DFT results

DFT (r2SCAN) run on BaSr2CaS4 (Cmmm) finished: hole effective mass (harmonic mean over directions) = 0.570 m_e
DFT (LDA) run on trigonal Hg₂Cd₄S₃Se₃ (P3m1), -0.8% biaxial strain parallel to (0001) finished: calculated E_g = 0.00 eV
hybrid DFT (HSE06) run on Mg2Hg3ZnS6 (P3m1) finished: calculated E_g = 1.48 eV
MACE-MPA-0 (machine-learned potential) run on trigonal BaZn₇O₈ (P3m1) finished: E_f = -1.62 eV/atom
DFT (r2SCAN) run on Rb2KNaCu2As2 (Pm) finished: electron effective mass = 0.33 m_e
SevenNet-l3i5 (machine-learned potential) run on SrNi2P2 (I4/mmm) finished: average volume per atom = 16.9 A^3/atom
PET-OMat-S (machine-learned potential) run on monoclinic Sc₂CuC₂ (C2/m) (remark: doubtful: it relaxed to a cell whose proportions differ from the given one's by over 8%) finished: Voigt–Reuss–Hill shear modulus = 42.03 GPa, isotropic Young's modulus in the Voigt–Reuss–Hill (VRH) scheme = 110.9 GPa, isotropic Poisson ratio (VRH) = 0.319, longitudinal wave speed c_L in a polycrystal = 6.025 km/s, polycrystalline transverse sound velocity = 3.106 km/s, Debye temperature derived from elastic moduli = 434.5 K
SevenNet-0 (machine-learned potential) run on Ga3B5N7P (P3m1) (remark: without LO-TO splitting) finished: maximum zone-center phonon frequency (no LO-TO splitting) = 1171 cm⁻¹
BLYP run on tetragonal Mg₂Sc₂Ti (I4/mmm) (remark: doubtful: it includes the strain energy of another functional's geometry) finished: E_f = -0.02 eV/atom
DFT (r2SCAN) run on Cu3Al (P63/mmc), -2.25% biaxial strain in the (10-10) plane (remark: doubtful) finished: energy difference ΔE with respect to the unstrained lattice = 9.953 meV atom⁻¹
r2SCAN+D3(BJ) run on In3Ga5Se5S3 (P3m1), +0.75% biaxial strain in the (0001) plane finished: average volume per atom = 25.4 A^3/atom
BEEF-vdW run on ScZrRuIn (P4mm) finished: average volume per atom = 19.9 A^3/atom
hybrid DFT (HSE06) run on tetragonal Sr₂Cu₂ZnO₂S₂ (I4/mmm) finished: E_f = -1.59 eV/atom
BEEF-vdW run on rhombohedral Ba₆Ni₅O₁₅ (R32) finished: maximum atom-resolved spin moment = 1.497 μB
DFT-PBEsol run on tetragonal K₃Ca₂F₇ (I4/mmm) finished: average volume per atom = 17.8 A^3/atom
DFT (r2SCAN) run on trigonal NiCuAl₄ (P3m1), -1% biaxial strain parallel to (101̄0) (remark: doubtful) finished: energy difference ΔE with respect to the unstrained lattice = 1.883 meV atom⁻¹
DFT-PBEsol run on orthorhombic LaCuO₃ (Ama2) finished: bulk modulus K = 125 GPa
MACE-MPA-0 (machine-learned potential) run on Ag7Ga (Fmmm) finished: Voigt–Reuss–Hill shear modulus = 19.02 GPa, isotropic Young's modulus in the Voigt–Reuss–Hill (VRH) scheme = 52.66 GPa, isotropic Poisson ratio (VRH) = 0.384, longitudinal wave speed c_L in a polycrystal = 3.247 km/s, polycrystalline transverse sound velocity = 1.407 km/s, Debye temperature derived from elastic moduli = 181.2 K
DFT-PBEsol run on monoclinic Ni₃Zn₂PtCu₉ (Cm) finished: E_f = -0.08 eV/atom
DFT (r2SCAN) run on Cr4SiN3 (P63/mmc) (remark: not the ground state) finished: net magnetization = 1.21 μB per atom
DFT-PBEsol run on tetragonal MgMnSn (P4/nmm), in the ferromagnetic phase finished: net magnetization = 0.76 μB per atom
hybrid DFT (HSE06) run on tetragonal Sc₃Ag₂Hg (P4/mmm) finished: calculated E_g = 0.00 eV
hybrid DFT (HSE06) run on tetragonal Y₂SiWO₈ (I4̄) (remark: doubtful) finished: hole effective mass (harmonic mean over directions) = 3.674 m_e
DFT (LDA) run on orthorhombic POCl₃ (Pmn2₁) finished: calculated smallest direct gap = 4.699 eV